DFT results

At the r2SCAN meta-GGA level, a Zn atom (bonded to 4 O; 3.44 Å from the defect) at an O vacancy holding one H (charge +1; as H on metal; the missing O was bonded to 2 In and 1 Ga; nearest metals Ga at 1.9 Å, In at 2.4 Å, In at 2.9 Å, Zn at 3.3 Å and Zn at 4.0 Å) in amorphous InGaZnO4 of low density (4.75 g/cm³) (remark: not checked against measurements; a learned potential made the glass; without the cell's charged background, about 0.2 eV higher per unit of positive charge; with the core hole its sign may differ) shows a Zn 1s XPS binding energy shift (initial-state approximation) referenced to the mean of all Zn sites in the defect-free film of -0.15 eV and a change in the atom's initial-state Zn 1s binding energy on introducing the defect of 0.58 eV.